Calculated properties

According to r2SCAN + T-matrix and Boltzmann transport, S_{N} in GaN (gallium mononitride) (defects of charge +1 at 1 × 10²⁰ cm⁻³, no scattering by free electrons or holes) (remark: this method missed its lab check on dopants that give free carriers) has a mean phonon-defect scattering rate from the mass change alone (1 THz) of 0.0030 ns⁻¹, a mean phonon-defect scattering rate from the mass change alone (1.5 THz) of 0.015 ns⁻¹, a mean phonon-defect scattering rate from the mass change alone (2 THz) of 0.049 ns⁻¹, a mean phonon-defect scattering rate from the mass change alone (3 THz) of 0.27 ns⁻¹, a mean phonon-defect scattering rate from the mass change alone (4 THz) of 1.2 ns⁻¹ and a mean phonon-defect scattering rate from the mass change alone (6 THz) of 1.4 ns⁻¹.

At the transition-state theory on optB88-vdW//r2SCAN+rVV10 level, MoO2Cl2 adsorbed on a full inhibitor layer of HCOOH (bound by HCOOH → CHO2* + ½ H2; 5.6 per nm²) on clean TiN(100) (1.78 nm² surface unit cell) (remark: not checked against measurements; with estimated vibrations) shows a Arrhenius activation energy of molecular desorption (400 °C) of 0.48 eV, a log10 of the rate constant of molecular desorption in s⁻¹ (250 °C) of 11.8 and a log10 of the rate constant of molecular desorption in s⁻¹ (400 °C) of 12.9.